DFT results

* Ag2TeS (Cmc21), neutral interstitial H, 32-atom simulation cell, with respect to the elemental phases: r²SCAN+D4 (remark: doubtful: it includes the strain energy of another functional's geometry) ΔEf 0.28 eV
* niobium indium sulfide NbInS2 (P-6m2), (11-20) face, 6.6 Å thin film: DFT-HSE06 (remark: doubtful: it includes the strain energy of another functional's geometry) specific surface energy 1.07 J m-2
* intermetallic TiMo2 (P-3m1), (10-11) face, 8.9 Å thin film: DFT-PBEsol DOS near EF (about ±0.2 eV) 1.221 states/eV per atom
* intermetallic V2MnMo (P4/mmm): DFT (LDA) (remark: doubtful: it includes the strain energy of another functional's geometry) ΔH_mix relative to VMo (Pm-3m) and VMn (Pm-3m) 56.89 meV/atom
* 3R-CuAlO2, (11-20) face, 5.7 Å thin film: DFT-PBEsol E_vac − E_CBM 3.17 eV
* TiTa2 (I4/mmm), Sn substituting for Ta, 1 in 18: DFT-HSE06 (remark: doubtful: it includes the strain energy of another functional's geometry) substitution energy E_sub -1.66 eV
* intermetallic RhCo6Ni2Al3 (Fmmm), neutral Al-site vacancy (next to 8 Co, 3 Ni and 1 Rh), cell size N_atoms = 36: DFT-r2SCAN mean outward relaxation of the nearest neighbours around the defect -0.062 Å
* MnGeCl4 (C2/m), 2D form, 1 ML: rVV10 magnetization M 0.83 μB/atom
* TaNbMnRu3 (I4/mmm): DFT-PBEsol ΔHf -0.19 eV atom⁻¹
* GdPd2SiGe (Cmcm): DFT-PBEsol DOS near EF (about ±0.4 eV) 0.636 states/eV per atom, spin polarization near EF -21.82 %, Voigt–Reuss–Hill shear modulus 49.37 GPa, VRH-averaged elastic modulus E 131.6 GPa, ω_max(Γ) of the simulation cell 368.9 cm⁻¹, maximum local spin moment 7.003 μB
* V2MoSi (Ama2), neutral Si vacancy, 32-atom cell: DFT-r2SCAN mean outward relaxation of the nearest neighbours around the defect 0.010 Å, maximum change in position of a host atom 0.096 Å
* Ba2Ag2S2Se (C2/m): r²SCAN+D4 ΔHf -1.43 eV atom⁻¹
* TiCoAl (I4mm): DFT-r2SCAN average volume per atom 13.4 A^3/atom
* lead cadmium sulfide Pb5CdS6 (C2/m), (010) face, 6.2 Å thin film: HISS ionisation energy 4.60 eV
* tantalum boride Ta3B2 (P4/mbm), Ca substituting for Ta (12-fold site), 1/18 substitution: GAM DOS near EF (about ±0.4 eV) 0.361 states/eV per atom
* rubidium gold oxide RbAuO2 (P21/m): DFT-HSE06 cell parameter along the b axis 6.008 Å, c-axis lattice parameter 6.604 Å, mass density 5.892 g/cm3, average nearest-neighbor distance 2.204 Å, mean Au–neighbor distance (4 nearest neighbors) 1.998 Å; vs measured: RbAuO2 (KCuO2 type, Cmcm): density 6.2 g/cm³ (X-ray diffraction)
* Ba3Si2GeO9 (R-3m): rigid-ion Morse (force field) bulk modulus B 138 GPa
* Ta8SbS15 (P3m1): HSE03+SOC DOS near EF (about ±0.4 eV) 0.490 states/eV per atom
* Ba4SbSe2Br (I4/mmm), neutral Br vacancy, 32-atom cell, from the pure elements: PET-OMat-S+D3(BJ) (machine-learned potential) ΔEf 4.48 eV
* silver gallium aluminum selenide Ag3Ga2AlSe6 (I-4), Hg substituting for Ga (site 2 of 3), 1/4 substitution: HSE12s (remark: doubtful) net μ_spin per cell 0.250 μB, maximum local spin moment 0.032 μB
* intermetallic V2Mo3Cr4 (P-3m1), (10-10) face, 14.5 Å thin film: DFT-r2SCAN average nearest-neighbor distance 2.467 Å, vertical distance between the film's topmost and bottommost nuclei 13.21 Å, min. internuclear distance 2.248 Å
* CaGeO3 perovskite (Pnma), vanadium substituting for Ge, 1/8 substitution: r²SCAN-L computed HOMO-LUMO energy gap ΔEHL 0.560 eV
* SbSeCl, N substituting for Se in a sheet, 1/10 substitution: PET-OMat-S (machine-learned potential) substitution energy E_sub 1.67 eV
* intermetallic MgHf2Ni9 (C2/m), Fe substituting for Ni (site 2 of 3), 1/27 substitution: DFT-PBEsol unit cell dimension a 8.253 Å, cell parameter along the b axis 4.765 Å, c-axis lattice parameter 8.246 Å, ⟨dNN⟩ (dopant site, 6-fold coordination) 2.423 Å, volume change per atom 0.306 %